{"compound": "aqueous-phase deprotonation step [As(C2H3O2)(OH)2] → [AsO(C2H3O2)(OH)]⁻ + H⁺", "system": "ligand, in any protonation state: acetate", "method": "ωB97M-V/SMD//B3LYP-D4 with 12 explicit outer waters plus a DLPNO-CCSD(T) correction found without them", "remark": "the same calculation in ωB97M-V/SMD missed its lab check; the method's mean absolute error on like measurements is 1.9 log units", "pKa at 25 °C": 7.9}